Calculated properties

Ca4ScHf3As8 (R-3m)
functional: r2SCAN
reflectance (450 nm): 31 %
reflectance (550 nm): 43 %
reflectance (633 nm): 42 %
reflectance (650 nm): 42 %

tetragonal Sr₂Ga₃Al₅ (P-4m2)
functional: r2SCAN
reflectance (450 nm): 65 %
reflectance (550 nm): 60 %
reflectance (633 nm): 59 %
reflectance (650 nm): 58 %

cubic Dy₄PdGa₁₂ (Im-3m)
functional: r2SCAN
reflectance (450 nm): 65 %
reflectance (550 nm): 61 %
reflectance (633 nm): 62 %
reflectance (650 nm): 62 %

monoclinic KPd₂Sb₂ (C2/m)
functional: r²SCAN+rVV10
reflectance (450 nm): 43 %
reflectance (550 nm): 53 %
reflectance (633 nm): 52 %
reflectance (650 nm): 51 %

LaMnNi4 (Cmmm)
functional: r2SCAN
reflectance (450 nm): 55 %
reflectance (550 nm): 56 %
reflectance (633 nm): 59 %
reflectance (650 nm): 60 %

ZrCrP (I4/mmm)
functional: r2SCAN
reflectance (450 nm): 48 %
reflectance (550 nm): 53 %
reflectance (633 nm): 56 %
reflectance (650 nm): 55 %

monoclinic MgZn₅Ga₆ (P2/m)
functional: r2SCAN
reflectance (450 nm): 90 %
reflectance (550 nm): 88 %
reflectance (633 nm): 87 %
reflectance (650 nm): 86 %

UGeSe (I4/mmm)
functional: r2SCAN
reflectance (450 nm): 34 %
reflectance (550 nm): 37 %
reflectance (633 nm): 43 %
reflectance (650 nm): 42 %

tetragonal Mo₂AlB₂ (P4/mbm)
functional: r2SCAN
reflectance (450 nm): 56 %
reflectance (550 nm): 49 %
reflectance (633 nm): 49 %
reflectance (650 nm): 48 %

tetragonal Mn₂CoZn (P4mm)
functional: r2SCAN
reflectance (450 nm): 48 %
reflectance (550 nm): 52 %
reflectance (633 nm): 58 %
reflectance (650 nm): 57 %

HfAuSi (Pnma)
functional: r2SCAN
reflectance (450 nm): 47 %
reflectance (550 nm): 50 %
reflectance (633 nm): 51 %
reflectance (650 nm): 51 %

cubic Ba₂InSnO₆ (Fm-3m)
functional: r2SCAN
reflectance (450 nm): 8 %
reflectance (550 nm): 6 %
reflectance (633 nm): 4 %
reflectance (650 nm): 4 %

BaYPt (P4/nmm)
functional: r2SCAN
reflectance (450 nm): 39 %
reflectance (550 nm): 35 %
reflectance (633 nm): 47 %
reflectance (650 nm): 49 %

monoclinic Ti₂Ga₃Al₄ (C2/m)
functional: r2SCAN
reflectance (450 nm): 58 %
reflectance (550 nm): 59 %
reflectance (633 nm): 60 %
reflectance (650 nm): 59 %

orthorhombic SrIrGe₂ (Cmcm)
functional: r2SCAN
reflectance (450 nm): 35 %
reflectance (550 nm): 41 %
reflectance (633 nm): 44 %
reflectance (650 nm): 44 %

tetragonal MgHfGa₆ (P4/mmm)
functional: r2SCAN
reflectance (450 nm): 70 %
reflectance (550 nm): 73 %
reflectance (633 nm): 74 %
reflectance (650 nm): 74 %